Calculated properties

[r2SCAN+rVV10+SOC] silver copper titanium sulfide (AgCu2TiS4) (space group I-42m), Cl_S defect, on 1 of 16 sublattice sites (remark: doubtful: it includes the strain energy of another functional's geometry): energy of substitution = -1.04 eV
[r2SCAN] calcium rhodium phosphide (CaRh2P2) (space group I4/mmm): density of electronic states g(E) within roughly 0.4 eV on either side of the Fermi level = 0.499 states/eV per atom